First-principles data

HSE06@PBE gives a (10-11)-oriented surface of alpha-quartz GeO2 (10.5 Å slab) a calculated lowest direct bandgap of 2.701 eV. Experimentally, bulk GeO2 (hexagonal, quartz type, P3121) has a band gap of 6.6 eV.
DFT-PBEsol gives a (0001)-oriented surface of α-quartz SiO2 (5.4 Å slab) a surface energy γ of 2.37 J/m². In the lab, SiO2 (quartz, P3121) shows a mean surface energy of 0.78 J/m² (powder).